Simulation summary

Compound	Space group	System	Method	Result
isokite (CaFMgO4P)	-	-	HSE06	computed maximum gap around the Fermi energy 7.695 eV; computed HOMO-LUMO energy gap ΔEHL 7.695 eV
Ag10SSeTe4	C2	-	PET-OMAD-S (machine-learned potential)	maximum zone-centre vibrational frequency of the computational cell 320.2 cm^-1; mixing energy relative to Ag5Te2Se and Ag5Te2S in the C2/c structure 0.004 meV/atom
BaPdIn	P-62m	-	PBEsol	compression modulus 52 GPa
Fr2N2Br	C2/m	-	r2SCAN	computed bandgap energy 0.00 eV
CuSn2Sr	-	(001) surface slab, about 9 Å thick, with Pb for the outermost Sn	r2SCAN	density of states N(E) averaged over approximately EF ± 0.2 eV 0.419 states/eV per atom
Ga4S4SeTe	Imm2	-	r2SCAN	mixing energy relative to Ga2S2Te and Ga2S2Se in the I41md structure 1.500 meV/atom
BRu	-	(10-10) surface slab, about 12 Å thick, with Ga for the outermost B	WC	density of states N(E) averaged over approximately EF ± 0.2 eV 0.481 states/eV per atom
AgAl	C2/m	(100) surface, 4.1 Å film	HSEsol	computed bandgap energy 0.00 eV
Pd5Se	C2/m	(100) surface, 7.7 Å film	HSE06	workfunction 5.01 eV
Na2H2Cl3F	Pm	-	PET-MAD-S 1.6+D3(BJ) (machine-learned potential)	mixing energy relative to NaHF2 and NaHCl2 in the Pnnm structure 22.58 meV/atom
Cl6RbTl2Y	R3	Y_i⁰ defect, 30-atom cell	HSE06	computed maximum gap around the Fermi energy 3.100 eV; computed HOMO-LUMO energy gap ΔEHL 0.556 eV; net μ_spin per cell 1 μ_B; largest local magnetic moment (spin contribution) 0.202 μ_B
Pd3Ag4	Immm	(010) surface, 7.9 Å film	PBEsol	γ_surf 1.47 J/m^2
BeCl4Cu2	I-42m	-	PET-OMAD-S (machine-learned potential)	formation energy from the elements -0.87 eV atom⁻¹
AlN6Sc4Y	C2/m	-	r2SCAN	hole eff. mass (directional harmonic avg.) 0.370 m0
GeIrSe	P21	(100) surface, 11.2 Å film	HSE12s	computed bandgap energy 0.18 eV
Al4Ru5Ti	P4/mmm	(110) surface, 6.4 Å film	PBEsol	workfunction 4.76 eV